Computed values

At the DFT-HSE06 level, a Ti–Ge defect pair (Ti$_{\mathrm{Al}}$–Ge$_{\mathrm{Al}}$) in wurtzite AlN in P6$_3$mc (charge +1, spin 1/2, about Cs symmetry, nucleus: N with 3 Al at 1.87 to 1.90 Å and 1 Ti at 1.95 Å, 1.95 Å from the atom with the most spin, mean of 2 alike) shows a site-projected net spin of p character (PAW sphere) of -0.009 electrons.
At the DFT-HSE06 level, a N–N defect pair (N$_{\mathrm{O}}$–N$_{\mathrm{O}}$) in ZnGaInO$_4$ in P2/m (Ga and Zn ordered in rows, charge +2, spin 1, on the O site with 2 Ga and 2 Zn at a mean 1.99 Å and the O site with 3 In and 1 Zn at a mean 2.12 Å, about C1 symmetry, nucleus: O with 2 Ga at 1.85 to 2.13 Å and 2 Zn at 2.03 to 2.04 Å, 4.04 Å from the atom with the most spin) (remark: the ground state is unsure) shows a site-projected net spin of p character (PAW sphere) of 0.009 electrons.
According to DFT-HSE06, a Cu–La defect pair (Cu$_{\mathrm{i}}$–La$_{\mathrm{Hf}}$) in baddeleyite-type HfO$_2$ (charge -1, spin 1/2, about C1 symmetry, nucleus: O with 1 Cu at 1.94 Å, 2 Hf at 2.09 to 2.10 Å and 1 La at 2.42 Å, 1.94 Å from the atom with the most spin) (remark: this charge is never the stable one) has a site-projected net spin of p character (PAW sphere) of 0.061 electrons.
According to DFT-HSE06, a vacancy–Na defect pair (V$_{\mathrm{Mg}}$–Na$_{\mathrm{Mg}}$) in MgO in Fm$\bar{3}$m (charge 0, spin 3/2, about Cs symmetry, nucleus: O with 6 Mg at 2.09 to 2.16 Å, 2.77 Å from the atom with the most spin) has a site-projected net spin of p character (PAW sphere) of 0.067 electrons.
According to DFT-HSE06, a Zr–Li defect pair (Zr$_{\mathrm{Ga}}$–Li$_{\mathrm{Ga}}$) in beta-Ga$_2$O$_3$ in C2/m (charge +1, spin 1, on the Ga site with 4 O at a mean 1.84 Å and the Ga site with 6 O at a mean 2.00 Å, about C1 symmetry, nucleus: O with 2 Ga at 1.89 to 2.01 Å and 1 Li at 1.92 Å, 2.99 Å from the atom with the most spin) has a site-projected net spin of p character (PAW sphere) of 0.678 electrons.
At the DFT-HSE06 level, a vacancy–Mn defect pair (V$_{\mathrm{N}}$–Mn$_{\mathrm{Ga}}$) in wurtzite GaN in P6$_3$mc (charge +3, spin 2, about Cs symmetry, nucleus: N with 1 Mn at 1.88 Å and 3 Ga at 1.93 to 1.99 Å, 1.88 Å from the atom with the most spin, mean of 2 alike) shows a site-projected net spin of p character (PAW sphere) of -0.018 electrons.
According to DFT-HSE06, a vacancy–Hf defect pair (V$_{\mathrm{Al}}$–Hf$_{\mathrm{Al}}$) in alpha-Al$_2$O$_3$ in R$\bar{3}$c (charge -1, spin 1/2, about C1 symmetry, nucleus: O with 3 Al at 1.76 to 1.84 Å, 2.7 Å from the atom with the most spin) has a site-projected net spin of p character (PAW sphere) of 0.020 electrons.
At the DFT-HSE06 level, a Ni dopant on a Zr site in m-ZrO$_2$ (charge +2, spin 1, about C1 symmetry, nucleus: O with 3 Zr at 2.06 to 2.14 Å, 4.73 Å from the atom with the most spin) (remark: a lower, rearranged state exists) shows a site-projected net spin of p character (PAW sphere) of 0.057 electrons.
At the DFT-HSE06 level, a H–La defect pair (H$_{\mathrm{i}}$–La$_{\mathrm{Zr}}$) in zircon (ZrSiO$_4$) (charge -1, spin 1/2, about C1 symmetry, nucleus: O with 1 Si at 1.61 Å and 2 Zr at 2.18 to 2.21 Å, 2.21 Å from the atom with the most spin) (remark: this charge is never the stable one) shows a site-projected net spin of p character (PAW sphere) of 0.004 electrons.
According to DFT-HSE06, a Ni dopant on an Y site in C-type Y$_2$O$_3$ (charge -2, spin 1/2, on the Y site with 6 O at a mean 2.28 Å, about C1 symmetry, nucleus: O with 1 Ni at 2.01 Å and 3 Y at 2.22 to 2.31 Å, 2.01 Å from the atom with the most spin) has a site-projected net spin of p character (PAW sphere) of 0.003 electrons.
At the DFT-HSE06 level, a Zn–O defect pair (Zn$_{\mathrm{Ga}}$–O$_{\mathrm{P}}$) in 3C-GaP (charge -1, spin 1/2, about Cs symmetry, nucleus: O with 2 Ga at 1.94 Å and 1 Zn at 2.12 Å, part of the defect, 2.75 Å from the atom with the most spin) (remark: this charge is never the stable one) shows a site-projected net spin of p character (PAW sphere) of 0.038 electrons.
According to DFT-HSE06, Sc on Hf's site in HfZrO4 in Pc (polar orthorhombic phase, Hf and Zr in alternate (001) planes, charge +1, spin 1, about C1 symmetry, nucleus: O with 2 Zr at 2.06 to 2.14 Å and 1 Hf at 2.15 Å, 2.68 Å from the atom with the most spin) (remark: a lower, rearranged state exists) has a site-projected net spin of p character (PAW sphere) of 0.036 electrons.
According to DFT-HSE06, a vacancy–Hf defect pair (V$_{\mathrm{O}}$–Hf$_{\mathrm{Ge}}$) in α-quartz GeO$_2$ (charge +1, spin 1/2, about C1 symmetry, nucleus: O with 2 Ge at 1.74 to 1.77 Å, 1.77 Å from the atom with the most spin) (remark: this charge is never the stable one) has a site-projected net spin of p character (PAW sphere) of 0.055 electrons.
At the DFT-HSE06 level, a Ti–Si defect pair (Ti$_{\mathrm{Si}}$–Si$_{\mathrm{N}}$) in β-Si$_3$N$_4$ (charge +2, spin 3/2, on the N site with 3 Si at a mean 1.74 Å, about Cs symmetry, nucleus: N with 3 Si at 1.74 to 1.76 Å and 1 Ti at 2.75 Å, 2.75 Å from the atom with the most spin, mean of 2 alike) (remark: the ground state is unsure) shows a site-projected net spin of p character (PAW sphere) of 0.016 electrons.
At the DFT-HSE06 level, Al on In's site next to Ga on In's site in bixbyite In2O3 in Ia-3 (charge +1, spin 1/2, on the In site with 6 O at a mean 2.18 Å and the In site with 6 O at a mean 2.19 Å, about C1 symmetry, nucleus: O with 4 In at 2.12 to 2.27 Å, 2.71 Å from the atom with the most spin) shows a site-projected net spin of p character (PAW sphere) of 0.054 electrons.
At the DFT-HSE06 level, B on Si's site next to F on O's site in HfSiO4 in I41/amd (charge -1, spin 1/2, about Cs symmetry, nucleus: O with 1 B at 1.44 Å and 2 Hf at 2.13 to 2.24 Å, 1.44 Å from the atom with the most spin) (remark: this charge is never the stable one) shows a site-projected net spin of p character (PAW sphere) of 0.020 electrons.